Simulation summary

According to rev-vdW-DF2, the band of the bend of SiH bonded to three Si (the lower in wavenumber of 2 such; one mode per cell) at the reacting site after the step Si2H5* → SiH* + SiH4(g) (at two bonded surface atoms (Si-Si2H5 and Si-H)) on Si(110) with adsorbed H covering the rest of the surface (cell area 1.3 nm²) (remark: the product may have lower forms) has a ν̃_harm of 583 cm^-1.
At the r2SCAN level, the C-H pair (C(Si)–H(i)) in alpha-quartz silica (charge -1, C1 symmetry, local vibrational mode: the 6th highest of 6, in a phonon gap) (remark: its lab check passed, but had no case like this) shows a ν_harm of 927 cm^-1, a harmonic frequency with the defect's H replaced by D of 900 cm^-1 and a harmonic wavenumber ν̃ with the defect's carbon-12 atom replaced by carbon-13 of 911 cm^-1.